Simulation summary

DFT-PBEsol gives ordered Hg<sub>0.5</sub>Zn<sub>0.5</sub>S [R3m] (remark: without LO-TO splitting) a highest phonon wavenumber at q = 0 (without LO–TO splitting) of 324 cm-1.

PET-OMat-S (machine-learned potential) predicts that Ba<sub>2</sub>PbSSe<sub>3</sub>Sn [Pm] (+2% axial strain in the [001] direction) (remark: without LO-TO splitting) has a highest phonon wavenumber at q = 0 (without LO–TO splitting) of 184 cm-1.

DFT (LDA) predicts that TiSn2Te6 [P-31m] (remark: doubtful: it relaxed to a cell whose proportions differ from the given one's by over 8%; without LO-TO splitting) has a highest phonon wavenumber at q = 0 (without LO–TO splitting) of 225 cm-1.

DFT-HSE06 gives MgIr4Zn2Ga [P4/mmm] (remark: without LO-TO splitting) a highest phonon wavenumber at q = 0 (without LO–TO splitting) of 351 cm-1.

PET-OMat-S (machine-learned potential) predicts that AuBi<sub>3</sub>Co [P2<sub>1</sub>/m] (+1% isotropic strain within the (001) plane) (remark: without LO-TO splitting) has a highest phonon wavenumber at q = 0 (without LO–TO splitting) of 198 cm-1.

PET-MAD-S 1.6 (machine-learned potential) gives KNaTe [F-43m] (remark: without LO-TO splitting) a highest phonon wavenumber at q = 0 (without LO–TO splitting) of 139 cm-1.

DFT-HSE06 predicts that NaLiBe2Sb2 [P-3m1] (remark: without LO-TO splitting) has a highest phonon wavenumber at q = 0 (without LO–TO splitting) of 502 cm-1.

PET-OMAD-S (machine-learned potential) predicts that N<sub>3</sub>Ta<sub>2</sub>Ti [Cm] (remark: without LO-TO splitting) has a highest phonon wavenumber at q = 0 (without LO–TO splitting) of 615 cm-1.

DFT-PBEsol gives CoCuAl [I4mm] (-3.6% uniaxial strain along [110], other dimensions held) (remark: without LO-TO splitting) a highest phonon wavenumber at q = 0 (without LO–TO splitting) of 360 cm-1.

DFT-PBEsol predicts that AgCuSn [Amm2] (remark: without LO-TO splitting) has a highest phonon wavenumber at q = 0 (without LO–TO splitting) of 178 cm-1.

DFT-PBEsol predicts that In4Al2As3Bi3 [P3m1] (remark: without LO-TO splitting) has a highest phonon wavenumber at q = 0 (without LO–TO splitting) of 274 cm-1.

PET-OMat-S (machine-learned potential) gives Ag<sub>2</sub>Cu<sub>3</sub>Zn [P4/mmm] (remark: without LO-TO splitting) a highest phonon wavenumber at q = 0 (without LO–TO splitting) of 204 cm-1.

PET-OMAD-S (machine-learned potential) gives Heusler AlRu<sub>2</sub>Ti [Fm-3m] (remark: without LO-TO splitting) a highest phonon wavenumber at q = 0 (without LO–TO splitting) of 329 cm-1.

PET-MAD-S 1.6 (machine-learned potential) gives RhPt2Zn [P4/mmm] (remark: without LO-TO splitting) a highest phonon wavenumber at q = 0 (without LO–TO splitting) of 217 cm-1.

PET-MAD-S 1.6 (machine-learned potential) predicts that IrNbTaTi [F-43m] (under biaxial strain of -1.5% in the (001) plane, other dimensions fixed) (remark: without LO-TO splitting) has a highest phonon wavenumber at q = 0 (without LO–TO splitting) of 247 cm-1.

DFT-PBEsol gives S<sub>4</sub>Sr<sub>2</sub>Th [Cmmm] (remark: without LO-TO splitting) a highest phonon wavenumber at q = 0 (without LO–TO splitting) of 275 cm-1.

DFT-r2SCAN predicts that Ag<sub>3</sub>AsSe<sub>4</sub> [P-43m] (remark: without LO-TO splitting) has a highest phonon wavenumber at q = 0 (without LO–TO splitting) of 233 cm-1.

DFT-PBEsol gives Sn7Si [R3m] (+1.5% biaxial strain in the (11-20) plane, other dimensions held) (remark: without LO-TO splitting) a highest phonon wavenumber at q = 0 (without LO–TO splitting) of 300 cm-1.

PET-OMat-S (machine-learned potential) predicts that NiCu [Pm-3m] (remark: without LO-TO splitting) has a highest phonon wavenumber at q = 0 (without LO–TO splitting) of 264 cm-1.

DFT (LDA) predicts that Ba<sub>2</sub>OS [R-3m] (remark: without LO-TO splitting) has a highest phonon wavenumber at q = 0 (without LO–TO splitting) of 301 cm-1.

DFT-r2SCAN predicts that HgSnBiAs [I212121] (remark: without LO-TO splitting) has a highest phonon wavenumber at q = 0 (without LO–TO splitting) of 195 cm-1.

HISS gives Pd<sub>2</sub>Sn<sub>3</sub> [P-3m1] (remark: without LO-TO splitting) a highest phonon wavenumber at q = 0 (without LO–TO splitting) of 148 cm-1.

DFT-PBEsol predicts that Ge<sub>2</sub>O<sub>7</sub>SrZr [C2] (remark: without LO-TO splitting) has a highest phonon wavenumber at q = 0 (without LO–TO splitting) of 847 cm-1.

DFT-HSE06 predicts that BaMgAu [P4/nmm] (remark: without LO-TO splitting) has a highest phonon wavenumber at q = 0 (without LO–TO splitting) of 249 cm-1.

DFT-HSE06 gives Ag<sub>2</sub>GaInSe<sub>2</sub>Te<sub>2</sub> [C2] (under biaxial strain of +3% in the (001) plane, other dimensions fixed) (remark: without LO-TO splitting) a highest phonon wavenumber at q = 0 (without LO–TO splitting) of 209 cm-1.

DFT-PBEsol gives CsF<sub>6</sub>HgNa [P3m1] (remark: without LO-TO splitting) a highest phonon wavenumber at q = 0 (without LO–TO splitting) of 455 cm-1.

DFT-PBEsol gives ordered MgS<sub>0.2</sub>Se<sub>0.8</sub> [Immm] (under 8 GPa pressure) (remark: without LO-TO splitting) a highest phonon wavenumber at q = 0 (without LO–TO splitting) of 347 cm-1.

SevenNet-l3i5 (machine-learned potential) predicts that Sc<sub>2</sub>Zn<sub>2</sub>Zr [I4/mmm] (remark: without LO-TO splitting) has a highest phonon wavenumber at q = 0 (without LO–TO splitting) of 171 cm-1.

DFT-PBEsol predicts that Bi<sub>3</sub>Br<sub>2</sub>ISr<sub>6</sub> [C2/m] (remark: without LO-TO splitting) has a highest phonon wavenumber at q = 0 (without LO–TO splitting) of 133 cm-1.

MACE-MPA-0 (machine-learned potential) predicts that Sc4S [R-3m] (remark: without LO-TO splitting) has a highest phonon wavenumber at q = 0 (without LO–TO splitting) of 322 cm-1.

DFT-PBEsol predicts that Fe<sub>5</sub>Hf [F-43m] (under 5 GPa pressure) (remark: without LO-TO splitting) has a highest phonon wavenumber at q = 0 (without LO–TO splitting) of 438 cm-1.

DFT-PBEsol gives Sr2CdMoO6 [I4/m] (remark: without LO-TO splitting) a highest phonon wavenumber at q = 0 (without LO–TO splitting) of 790 cm-1.